## tetragonal PrSF(100) surface (P4/nmm), slab thickness = 3.9 Å
GGA-PBEsol results
max. atomic spin moment m$_s$: 1.924 μ_B

## 2H-YCuO$_2$ (P6$_3$/mmc), vanadium on the copper site, 1-in-8 replacement
r²SCAN results
remark: doubtful
max. atomic spin moment m$_s$: 1.507 μ_B

## orthorhombic CrGaSe$_3$ (Cmc2$_1$), two-dimensional crystal, 1L
SOGGA results
max. atomic spin moment m$_s$: 2.960 μ_B

## triclinic CuHgF$_5$ (P$\bar{1}$)
LDA+U results
max. atomic spin moment m$_s$: 0.985 μ_B

## monoclinic Cs$_2$PuO$_2$Cl$_4$(001) surface (C2/m), slab thickness = 11.8 Å
HSEsol results
max. atomic spin moment m$_s$: 1.679 μ_B

## cubic Mg$_3$VO$_4$ (Pm$\bar{3}$m), chromium on the vanadium site, 1-in-4 replacement
LAK results
remark: doubtful: the run may have ended in a false, metastable or unconverged electronic or spin state
max. atomic spin moment m$_s$: 2.583 μ_B

## hexagonal DyAgSn(10$\bar{1}$0) surface (P6$_3$mc), slab thickness = 4.1 Å
LDA+U+SOC results
max. atomic spin moment m$_s$: 4.968 μ_B
magnitude of the largest atomic orbital magnetic moment: 3.261 μ_B

## monoclinic TiMnO$_4$ (P2/c)
PBEsol+U results
remark: not the ground state
max. atomic spin moment m$_s$: 2.996 μ_B

## RbK2OsO4 (I-4m2), (100) surface, 9.5 Å film
WC results
max. atomic spin moment m$_s$: 0.780 μ_B

## gamma-InSe (R3m), Ni substituting for In (site 2 of 2), 1 in 14
GAM results
max. atomic spin moment m$_s$: 0.681 μ_B

## Rb2VF2Cl4 (C2/m), (110) surface, 16.8 Å film
HSE06 results
max. atomic spin moment m$_s$: 0.810 μ_B

## tetragonal InCuFe$_2$Se$_4$ (I$\bar{4}$2m)
r²SCAN+rVV10 results
max. atomic spin moment m$_s$: 3.335 μ_B